DFT results

1. molybdenum gallium boride (MoGa₂B) (space group No. 2): r2SCAN density 7.01 g/cc, ΔE vs. competing phases 29 meV/atom, E_coh per atom 4.62 eV per atom, density of states at the Fermi level 0.25 per eV per atom
2. lutetium iron cobalt silicide (LuFe₆Co₄Si₂) (space group No. 71): r2SCAN maximum on-site magnetic moment 2.88 μ_B, magnetic polarization J 1.60 T, magnitude of the spin polarisation of the Fermi-level density of states 46 %, ferromagnetic stabilization energy relative to the lowest competing magnetic order 147 meV per magnetic atom
3. CuTi₂SbO₆ (space group No. 8): r2SCAN+rVV10 magnetic moment 0.00 μB/atom
4. intermetallic YMn₂Fe₃ (space group No. 183): r2SCAN magnetic moment 0.00 μB/atom
5. AgGaSn2Bi4 (space group I4/mmm): r2SCAN+rVV10 V/N 28.4 Å³/atom
6. YNbCo (space group P4/nmm): r2SCAN V/N 19.9 Å³/atom
7. intermetallic Ti₅Co₈Rh₂In₅ (space group No. 87), double counting: fixed, bands: r2scan, kelvin: 600: r2SCAN+DMFT at 600 K with a fixed double counting, paramagnetic DMFT gap in the paramagnetic phase 0.0 eV
8. LuTaOs4Sn2 (space group P4/mmm): r2SCAN formation enthalpy -0.16 eV per atom
9. niobium vanadium sulfide (NbVS₃) (space group No. 2): r2SCAN+rVV10 calculated E_gap 0.00 eV
10. CuSiO (space group No. 1): r2SCAN density 4.31 g/cc, ΔE vs. competing phases 86 meV/atom, E_coh per atom 5.26 eV per atom, density of states at the Fermi level 0.13 per eV per atom
11. intermetallic Mn₃Cu₂ (space group No. 139), (0 0 1)-oriented surface: r2SCAN surface formation energy 1.91 J/m2
12. intermetallic HfTi₄Mn₂ (space group No. 166): r2SCAN formation enthalpy -0.02 eV per atom